Calculated properties

[r2SCAN+rVV10] monoclinic TiTaSe₄ [P2/m]: reflectivity (450 nm) = 21 %, reflectivity (550 nm) = 29 %, reflectivity (633 nm) = 45 %, reflectivity (650 nm) = 46 %
[r2SCAN meta-GGA] BaAgAl2 [R-3m]: reflectivity (450 nm) = 40 %, reflectivity (550 nm) = 43 %, reflectivity (633 nm) = 41 %, reflectivity (650 nm) = 41 %
[r2SCAN meta-GGA] orthorhombic SrIn₄Ga [Cmcm]: reflectivity (450 nm) = 74 %, reflectivity (550 nm) = 73 %, reflectivity (633 nm) = 73 %, reflectivity (650 nm) = 74 %
[r2SCAN meta-GGA] Ca2Zn5Al3 [Ibam]: reflectivity (450 nm) = 50 %, reflectivity (550 nm) = 54 %, reflectivity (633 nm) = 55 %, reflectivity (650 nm) = 57 %
[r2SCAN meta-GGA] La2Au3Sn6 [I4mm]: reflectivity (450 nm) = 59 %, reflectivity (550 nm) = 60 %, reflectivity (633 nm) = 58 %, reflectivity (650 nm) = 58 %
[r2SCAN meta-GGA] tetragonal Sr₂PtZn₃Ge₄ [P-4m2]: reflectivity (450 nm) = 52 %, reflectivity (550 nm) = 43 %, reflectivity (633 nm) = 49 %, reflectivity (650 nm) = 51 %
[r2SCAN+rVV10] tetragonal SrMnBi₂ [I4/mmm]: reflectivity (450 nm) = 39 %, reflectivity (550 nm) = 35 %, reflectivity (633 nm) = 34 %, reflectivity (650 nm) = 35 %
[r2SCAN meta-GGA] Sc2Mg2Ag3Zn [P-4m2]: reflectivity (450 nm) = 41 %, reflectivity (550 nm) = 48 %, reflectivity (633 nm) = 56 %, reflectivity (650 nm) = 58 %
[r2SCAN meta-GGA] orthorhombic Ba₃Pt₂Sn₃ [Cmcm]: reflectivity (450 nm) = 41 %, reflectivity (550 nm) = 41 %, reflectivity (633 nm) = 42 %, reflectivity (650 nm) = 42 %
[r2SCAN meta-GGA] orthorhombic La₄Pd₃Au [Pmm2]: reflectivity (450 nm) = 41 %, reflectivity (550 nm) = 49 %, reflectivity (633 nm) = 49 %, reflectivity (650 nm) = 50 %
[r2SCAN meta-GGA] cubic Y₂AgIn [Fm-3m]: reflectivity (450 nm) = 46 %, reflectivity (550 nm) = 46 %, reflectivity (633 nm) = 49 %, reflectivity (650 nm) = 51 %
[r2SCAN meta-GGA] hexagonal Mg₃Zr₄ [P6₃/m]: reflectivity (450 nm) = 61 %, reflectivity (550 nm) = 57 %, reflectivity (633 nm) = 55 %, reflectivity (650 nm) = 56 %
[r2SCAN meta-GGA] SrIr2Al10 [Cmcm]: reflectivity (450 nm) = 62 %, reflectivity (550 nm) = 61 %, reflectivity (633 nm) = 60 %, reflectivity (650 nm) = 60 %
[r2SCAN meta-GGA] tetragonal LaCu₄Ga₈ [I4/mmm]: reflectivity (450 nm) = 68 %, reflectivity (550 nm) = 73 %, reflectivity (633 nm) = 72 %, reflectivity (650 nm) = 72 %
[r2SCAN meta-GGA] orthorhombic ScTi₄N₆ [Cmcm]: reflectivity (450 nm) = 39 %, reflectivity (550 nm) = 32 %, reflectivity (633 nm) = 28 %, reflectivity (650 nm) = 28 %
[r2SCAN meta-GGA] cubic LaAuZnIn [F-43m]: reflectivity (450 nm) = 45 %, reflectivity (550 nm) = 64 %, reflectivity (633 nm) = 71 %, reflectivity (650 nm) = 73 %
[r2SCAN meta-GGA] orthorhombic Sr₂CuS₃ [Immm]: reflectivity (450 nm) = 19 %, reflectivity (550 nm) = 17 %, reflectivity (633 nm) = 14 %, reflectivity (650 nm) = 14 %
[r2SCAN meta-GGA] tetragonal YScCu₂As₄ [P4mm]: reflectivity (450 nm) = 45 %, reflectivity (550 nm) = 47 %, reflectivity (633 nm) = 50 %, reflectivity (650 nm) = 51 %
[r2SCAN+U] cubic BaCu₃Rh₄O₁₂ [Im-3]: reflectivity (450 nm) = 36 %, reflectivity (550 nm) = 36 %, reflectivity (633 nm) = 33 %, reflectivity (650 nm) = 33 %
[r2SCAN meta-GGA] tetragonal Y₅GaS₄ [I4/m]: reflectivity (450 nm) = 32 %, reflectivity (550 nm) = 36 %, reflectivity (633 nm) = 42 %, reflectivity (650 nm) = 43 %
[r2SCAN meta-GGA] orthorhombic Y₂RhIn₃ [Pmm2]: reflectivity (450 nm) = 47 %, reflectivity (550 nm) = 51 %, reflectivity (633 nm) = 56 %, reflectivity (650 nm) = 57 %
[r2SCAN meta-GGA] orthorhombic Ti₂TaGe₆ [C222]: reflectivity (450 nm) = 56 %, reflectivity (550 nm) = 56 %, reflectivity (633 nm) = 56 %, reflectivity (650 nm) = 56 %
[r2SCAN meta-GGA] MoCrCo2 [P4/mmm]: reflectivity (450 nm) = 63 %, reflectivity (550 nm) = 62 %, reflectivity (633 nm) = 63 %, reflectivity (650 nm) = 63 %
[r2SCAN+rVV10] Ag2Te3 [Immm]: reflectivity (450 nm) = 55 %, reflectivity (550 nm) = 69 %, reflectivity (633 nm) = 71 %, reflectivity (650 nm) = 71 %